Calculated properties

At the r2SCAN on HSE06 geometries level, the Sn_{Hf}–Lu_{Hf} pair in monoclinic HfO2 (charge 0, spin 1/2, about C1 symmetry, nucleus: Hf with 7 O at 2.03 to 2.21 Å, 2.21 Å from the atom with the most spin) shows an atomic spin population (Voronoi partitioning) of -0.006 electrons.
According to PBEsol on HSE06 geometries, the Cr_{i}–Zn_{Si} pair in Si (charge +1, spin 3/2, about C3v symmetry, nucleus: Cr with 1 Zn at 2.45 Å and 9 Si at 2.57 to 2.87 Å, part of the defect and with the most spin) (remark: may be spin-contaminated) has an atomic spin population (Voronoi partitioning) of 2.721 electrons.
At the HSE06 level, the point defect Cu_{Si} in 3C-SiC (3C polytype, charge 0, spin 3/2, about Td symmetry, nucleus: Si with 4 C at 1.88 to 1.89 Å, 6.17 Å from the atom with the most spin, mean of 12 alike) shows an atomic spin population (Voronoi partitioning) of 0.003 electrons, a spin-up minus spin-down p occupation in the atom's PAW sphere of 0.002 electrons and an integrated d spin density inside the atomic PAW sphere of 0.001 electrons.